Computed values

compound  space group  functional  result
orthorhombic Hf2PdPt5  Pbam  r²SCAN  reflectance (450 nm) 59 %; reflectance (550 nm) 56 %; reflectance (633 nm) 60 %; reflectance (650 nm) 60 %
monoclinic C4H14Cl4CuN2  P21/c  r2SCAN+rVV10  other spins edge below the valence band top 0.53 eV; other spins edge above the conduction band bottom 3.76 eV
triclinic Mn7Sb(PO4)12  P1  r2SCAN+U  spin polarisation at Fermi level -98 %
monoclinic C18H17ClFNOS  P21  r2SCAN+rVV10  mean Bader charge (F) -0.69 e
monoclinic ScHf2TaC4  P2/m  r²SCAN  shear modulus 192 GPa; Young's modulus 458 GPa; Poisson ratio 0.19; density 10.9 g/cm³; hydrostatic bulk modulus 247 GPa; universal anisotropy index 0.02
trigonal CsV2SbO8  P-3  r²SCAN  hole mass (in the ab plane) 7.8 m_e; hole mass (along c) 6.1 m_e
hexagonal LaGaAl  P-6m2  r²SCAN  colour CIELAB (L*) 73; colour CIELAB (a*) 1; colour CIELAB (b*) -3; colour CIELAB (C*) 4
hexagonal LaMgCu  P-62m  r²SCAN  field gradient Vzz (La) 0.88 ×10²¹ V/m²; field gradient's asymmetry (La) 0.55; quadrupole coupling size (La) 4.40 MHz; highest NQR line (La) 0.914 MHz; field gradient Vzz (Mg) -0.28 ×10²¹ V/m²; field gradient's asymmetry (Mg) 0.58